Compound  Space group  Theory  Electronic density of states near the Fermi level (within about 0.2 eV) [states/eV per atom]
Al3CuAuNiZr3  P-6, No. 174  HSE06  0.326